First-principles data

Q: What does r²SCAN ΔSCF on r²SCAN+rVV10 geometries give for a surface Co atom (bonded to H and 9 Co, and to C of the adsorbate; 0.1 Å above the adsorbate-free surface's top heavy atom) beside intact adsorbed AlEt3 on clean Co(0001) (surface concentration Γ = 1.19 nm⁻²) (remark: its lab check passed, but had no case like this; partly dissociated, with a bond stretched by over 18%; at best metastable, as a reacted form is lower; about the mean of a spin-split line)?
A: The core-level Co 2p3/2 binding-energy shift (relative to the substrate's own line) is -0.10 eV, the initial-state part of the Co 2p3/2 shift (relative to the substrate's own line) is -0.16 eV and the final-state (screening) part of the Co 2p3/2 shift (relative to the substrate's own line) is 0.06 eV.